Calculated properties

CaNi2O4 (Pnma) by r²SCAN → magnetic moment 0.3 μB per atom
Hf2N2Te (P-3m1) by r²SCAN → magnetic moment 0.0 μB per atom
ZrNbCN (P4/nmm) by r²SCAN → magnetic moment 0.0 μB per atom
cubic perovskite BPd3Y by r²SCAN → magnetic moment 0.0 μB per atom
Ni2Se4Th (I41/a) by r²SCAN → magnetic moment 0.0 μB per atom
Ag3Cu3P12Si6Sn4 (R3m) by r²SCAN → magnetic moment 0.0 μB per atom
C3MoZr2 (P63/mmc) by r²SCAN → magnetic moment 0.0 μB per atom
rutile titanium dioxide (P42/mnm) by HSE06 → magnetic moment 0.0 μB per atom
BiSbSeS3 (C2/m) by r²SCAN+rVV10 → magnetic moment 0.0 μB per atom
Au4Nb (I4/mmm) by r²SCAN → magnetic moment 0.0 μB per atom
Ni3O14Y4Zr (R-3m) by r²SCAN+U → magnetic moment 0.0 μB per atom
HfGeTe (P4/nmm) by r²SCAN+D4 → magnetic moment 0.0 μB per atom